| crystal | system | method | remark | result |
|---|---|---|---|---|
| orthorhombic Pmc2₁ MgZnO₂ with Si at 1.3×10²¹ cm⁻³ on 6.25% of Zn sites | ordered alloy, periodic array of neutral dopants, at the undoped r2SCAN lattice, no spin-orbit coupling | LAK on r²SCAN geometries | not checked against measurements | number of free electrons per dopant 2 |
| cubic SrTiO₃ (Pm-3m) doped with W on 3.7% of the Ti sites (6.2×10²⁰ cm⁻³) | periodic array of neutral dopants, at the undoped r2SCAN lattice, no spin-orbit coupling | LAK on r²SCAN geometries | not checked against measurements | number of free electrons per dopant 2 |
| orthorhombic Pmc2₁ MgZnO₂ with Si at 2.6×10²¹ cm⁻³ on 12.5% of Mg sites | ordered alloy, periodic array of neutral dopants, at the undoped r2SCAN lattice, no spin-orbit coupling | DFT-r2SCAN | not checked against measurements | number of free electrons per dopant 2 |
| germanium-doped c-BN (F-43m) (Ge on 3.12% of B sites, 2.7×10²¹ Ge atoms per cm³) | periodic array of neutral dopants, at the undoped r2SCAN lattice, no spin-orbit coupling | HSE06 on r²SCAN geometries | not checked against measurements | number of free electrons per dopant 1; calculated band gap of the undoped host 5.785 eV |
| α-Ga₂O₃ (R-3c) doped with Ta on 6.25% of the Ga sites (2.6×10²¹ cm⁻³) | periodic array of neutral dopants, at the undoped r2SCAN lattice, no spin-orbit coupling | DFT-r2SCAN | not checked against measurements; one dopant per cell can't show mixed charge states; dopant states pin the Fermi level, so the carrier count is an estimate | number of free electrons per dopant 0.31 |
| Ia-3 In₂O₃ with 4.8×10²⁰ Sb atoms/cm³ occupying 1.56% of the In positions | periodic array of neutral dopants, site beside 6 O, at the undoped r2SCAN lattice, no spin-orbit coupling | TASK on r²SCAN geometries | not checked against measurements | number of free electrons per dopant 2 |
| MgZnO₂ (Pmc2₁) containing 6.6×10²⁰ cm⁻³ Nb dopants on Zn sites (Nb occupancy of 3.12% of the Zn sites) | ordered alloy, periodic array of neutral dopants, at the undoped r2SCAN lattice, no spin-orbit coupling | LAK on r²SCAN geometries | not checked against measurements; one dopant per cell can't show mixed charge states | number of free electrons per dopant 1 |
| heavily doped BP (F-43m) with 1.56% substitution of B by Si ([Si] = 6.7×10²⁰ cm⁻³) | periodic array of neutral dopants, at the undoped r2SCAN lattice, no spin-orbit coupling | DFT-r2SCAN | not checked against measurements | number of free electrons per dopant 1 |
| P63mc ZnO containing 2.6×10²¹ cm⁻³ of Bi_Zn substitutional defects (6.25% of Zn sites) | periodic array of neutral dopants, at the undoped r2SCAN lattice, no spin-orbit coupling | TASK on r²SCAN geometries | not checked against measurements; one dopant per cell can't show mixed charge states | number of free electrons per dopant 1 |
| chlorine-doped γ-InSe, R3m, with Cl substituting for 3.12% of the Se atoms (5.3×10²⁰ /cm³) | bulk layered crystal, periodic array of neutral dopants, site beside 3 In (in its layer's upper half, along z), at the undoped r2SCAN+rVV10 lattice, no spin-orbit coupling | LAK on r²SCAN+rVV10 geometries | not checked against measurements | number of free electrons per dopant 1 |